Q: What does MACE-MPA-0 (machine-learned potential) give for Y3Ni4Sn4 (space group Immm)?
A: The incompressibility is 97 GPa.

Task: estimate the r2SCAN result for Zr₄C₂PSe (space group No. 187) (in the Ti₄C₂PSe lattice).
Answer: incompressibility 383 GPa

Q: What does PET-OMat-S (machine-learned potential) give for Bi₃Mn₄ (space group No. 12)?
A: The incompressibility is 50 GPa.

Q: What does PBEsol give for NaLiZnSe2 (space group P3m1)?
A: The incompressibility is 36 GPa.

Q: What does PET-OMAD-S (machine-learned potential) give for BaLi2HfSe4 (space group I-42m)?
A: The incompressibility is 33 GPa.

Q: What does MACE-MPA-0 (machine-learned potential) give for Sn₄CoPd₂ (space group No. 12)?
A: The incompressibility is 71 GPa.

Task: estimate the MACE-MPA-0 (machine-learned potential) result for Al₅Cu₂Co₂Ir (space group No. 12).
Answer: incompressibility 140 GPa

Q: What does PBEsol give for SnGaO₃ (space group No. 162) (in the AlSnO₃ lattice)?
A: The incompressibility is 132 GPa.

Q: What does MACE-MPA-0 (machine-learned potential) give for Gd3Cd7 (space group Cmmm)?
A: The incompressibility is 49 GPa.

Q: What does MACE-MPA-0 (machine-learned potential) give for Ga₄V (space group No. 229)?
A: The incompressibility is 72 GPa.

Task: estimate the r2SCAN result for ZrTaCr₂C₄ (space group No. 10) (remark: not the ground state).
Answer: incompressibility 249 GPa

Q: What does HSE06 give for Hf₅Sb₄ (space group No. 193)?
A: The incompressibility is 120 GPa.

Task: estimate the PET-OMat-S (machine-learned potential) result for Nb₃Ge₂ (space group No. 127).
Answer: incompressibility 174 GPa

Q: What does SOGGA give for MgCoMn₂ (space group No. 216) (remark: not the ground state)?
A: The incompressibility is 132 GPa.

Task: estimate the MACE-MPA-0 (machine-learned potential) result for Fe2Pd5 (space group C2/c).
Answer: incompressibility 157 GPa

Task: estimate the HSE06 result for Al₂Rh₃Mo (space group No. 123).
Answer: incompressibility 248 GPa